At the PW91 level, BaCaMg<sub>8</sub>Y<sub>2</sub> (space group P3m1, no. 156) (remark: doubtful: it includes the strain energy of another functional's geometry) shows an energy of mixing from CaMg4Y and BaMg4Y in the P-6m2 structure of 3.533 meV/atom.